Computed values

Formula, Space group, Theory, Permittivity at 633 nm (ε1), Permittivity at 633 nm (ε2)
Ag3Al4, I4mm, r2SCAN, -27, 32
GaMg2Zr, P4/mmm, r2SCAN, 1.8, 16
Pd3Sc, P6_3/mmc, r2SCAN, 18, 21
MgPdAgGe, F-43m, r2SCAN, 5.9, 15